Simulation summary

| crystal | space group | functional | result |
|---|---|---|---|
| Cs1 Hf6 N12 Rb1 Sc4 | P2/m, #10 | PBEsol | net moment 0.00 μB/atom |
| Ca1 Cs1 H5 Rb2 | Immm, #71 | r2SCAN+rVV10 | net moment 0.00 μB/atom |
| B4 Ge1 Hf3 | R-3m, #166 | r2SCAN | volume 12.1 Å³/atom |
| CsLiO | Cmce | HSE06 | calculated least direct gap 3.80 eV |